First-principles data

Task: estimate the DD-r2SCAN result for Al at the Hf position (Al_Hf) in monoclinic HfO₂ (M_tot = 2 μ_B at q = +1, M_tot = 1 μ_B at q = 0) (remark: the same atoms are lower as another defect; the host also self-traps holes; such values missed their lab check).
Answer: vertical photoionization energy (hole release from charge +1) 2.27 eV